With PBEsol+D3(BJ), we obtain for the (010) surface plane of GaInP2 in Cm (6.0 Å film) (remark: doubtful: it includes the strain energy of another functional's geometry) a specific surface energy of 1.1 J m⁻². With PBEsol, we obtain for Ga3MoZr4 in I4/mcm a volume of 18 A^3/atom. Calculations on the (11-20) surface plane of Sn2CuAu in R-3 (3.7 Å film) with r²SCAN yield a specific surface energy of 0.6 J m⁻². Calculations on the V_Ga^{0} defect (site 2 of 4) in Al3Ga7 in P-1 (30-atom cell) with mBEEF yield a near-Fermi-level density of states (DOS, window half-width ≈ 0.4 eV) of 0.384 states/eV per atom. With HSE06, we obtain for AlGaP2Te4Se4 in P1 a ΔH_f of -0.3 eV/atom. With HSE06, we obtain for the (101) surface plane of Ga10PdLa2 in I4/mmm (8.6 Å film) (remark: doubtful: it includes the strain energy of another functional's geometry) a specific surface energy of 0.9 J m⁻². With r2SCAN+D3(BJ)-ATM, we obtain for the (100) surface plane of InZn3Ca4 in I4/mmm (10.4 Å film) an electron work function of 3.2 eV. Calculations on a neutral Se-on-Sn antisite (site 2 of 3) in Sn3PtS4Se4 in P1 (24-atom cell, from the pure elements) with r2SCAN+D3(BJ) yield a defect formation energy of 2.2 eV. Calculations on Cu2Sb3 in R-3c with LDA yield a ΔH_f of 0.2 eV/atom. Calculations on the (110) surface plane of Bi2In2CuAg in F222 (7.2 Å film) with LDA (remark: doubtful: it includes the strain energy of another functional's geometry) yield a specific surface energy of 0.6 J m⁻². Calculations on Ge4Bi2TaNbO12 in P1 with rev-vdW-DF2 yield a ΔH_f of -1.8 eV/atom. With HISS, we obtain for VTi2ZrN4 in R-3m a calculated VBM–CBM gap of 0.0 eV. Calculations on the (010) surface plane of In4AsSb3 in C2/m (4.2 Å film) with r²SCAN yield a specific surface energy of 0.4 J m⁻². Calculations on the Si_Al defect in SnAl2Sr3O9 in P-3m1 (16.7% Si) with r²SCAN yield a unit-cell edge length a of 5.472 Å, a unit-cell parameter c of 6.720 Å, an avg. dopant–NN distance (6 neighbors) of 1.801 Å and a relative change in volume per atom of -1.146 %. With r²SCAN, we obtain for the N_O defect (site 1 of 3) in SiO2 in I41/amd (6.25% N) a net spin magnetic moment per cell of 1 Bohr magnetons and a largest single-site spin moment (m_max) of 0.607 Bohr magnetons. With r²SCAN, we obtain for the Cl_S defect (next to 2 Ac, 1 La and 3 Rb) in LaAcRb2S4 in P2/m (1 in 16) a substitution energy of 0.6 eV. Calculations on the (110) surface of Ti5WCo4 in P4/mmm (6.4 Å film) with r²SCAN yield a specific surface energy of 2.2 J m⁻². Calculations on Nb2Ta3Ge in Cmmm with PBEsol yield a volume of 17 A^3/atom. Calculations on Bi substituting for Te in HfTiSe3Te in P3m1 (1 in 4) with v2-sregTM yield a near-Fermi-level density of states (DOS, window half-width ≈ 0.4 eV) of 0.417 states/eV per atom. Calculations on the V_Al^{0} defect in Al3CuLa2 in P63/mmc (36-atom cell, from the pure elements) with r2SCAN+SOC (remark: doubtful: it includes the strain energy of another functional's geometry) yield a defect formation energy of 1.8 eV. Calculations on a neutral S-on-Cl antisite in Mn2SCl2 in C2/m (30-atom cell, from the pure elements) with r2SCAN+rVV10 yield a defect formation energy of 1.9 eV. Calculations on the V_Ti^{0} defect (site 1 of 5) in In3AgTi12 in P4/mmm (32-atom cell, from the pure elements) with PBEsol yield a defect formation energy of 1.6 eV. Calculations on TiCr2 in Fd-3m with MS1 yield a near-Fermi-level density of states (DOS, window half-width ≈ 0.4 eV) of 0.625 states/eV per atom. Calculations on the La_Nb defect in A15 SnNb3 (1 in 24) with r2SCAN+rVV10 yield a substitution energy of 1.9 eV. Calculations on vanadium at the zinc position in Cd3ZnSe4 in P-43m (1 in 4) with r²SCAN yield a calculated largest energy gap near the Fermi level of 0.634 eV and a calculated energy of the lowest unoccupied state relative to the highest occupied state of 0.000 eV. With PBEsol, we obtain for Co6Fe5Si in Immm a near-Fermi-level density of states (DOS, window half-width ≈ 0.4 eV) of 0.856 states/eV per atom, an electron spin polarization in an energy window around E_F of -55.15 %, a G_H of 90.83 GPa, a modulus of elasticity (Hill average) of 238.9 GPa, a largest single-site spin moment (m_max) of 2.762 Bohr magnetons and a ν_VRH of 0.315. With PET-MAD-S 1.6 (machine-learned potential), we obtain for the Nb_Ti^{0} defect in Nb3Ti3Ge2Si in P31m (27-atom cell, from the pure elements) a defect formation energy of 0.5 eV. Calculations on the Lu_Y defect in Ni3Pt2Y in P6/mmm (1 in 6) with r²SCAN (remark: doubtful) yield an electron spin polarization in an energy window around E_F of -41.74 %, a net spin magnetic moment per cell of 11.23 Bohr magnetons and a largest single-site spin moment (m_max) of 0.636 Bohr magnetons. With PBEsol, we obtain for the (311) surface of Au3Cu in Pm-3m (7.2 Å film) a mean nearest-neighbor separation of 2.626 Å, a geometric slab thickness excluding atomic radii of 5.780 Å and a minimum nearest-neighbour distance of 2.546 Å. Calculations on the (100) surface plane of RhIrW2 in I4/mmm (7.7 Å film) with BLYP (remark: doubtful: it includes the strain energy of another functional's geometry) yield a specific surface energy of 2.7 J m⁻². Calculations on Pd4BaGe4 in I4/m with r²SCAN yield a unit-cell edge length a of 8.655 Å, a unit-cell parameter c of 4.809 Å, a theoretical density of 7.868 g cm⁻³, a mean nearest-neighbor separation of 2.603 Å and a minimum nearest-neighbour distance of 2.503 Å. Calculations on Al3Au8 in R-3c with optB86b-vdW yield a near-Fermi-level density of states (DOS, window half-width ≈ 0.4 eV) of 0.202 states/eV per atom.